DFT results

r2SCAN+rVV10 predicts that bulk Ga₀.₆₇Sc₀.₃₃N in the wurtzite structure (ordered alloy with zigzag chains of the rarer cation, stress-free) (remark: not checked against measurements) has an edge a of its 12-atom cell of 5.725 Å, an edge b of its 12-atom cell of 5.725 Å and an edge c of its 12-atom cell of 5.174 Å. r2SCAN+rVV10 predicts that bulk tetragonal (P42/nmc) ZrO2 (clamped to the polar phase's lattice in its (100) plane, pseudocubic indices, fourfold axis in the plane along the polar phase's long axis) (remark: not checked against measurements) has an edge a of its 12-atom cell of 5.269 Å, an edge b of its 12-atom cell of 5.059 Å and an edge c of its 12-atom cell of 5.077 Å.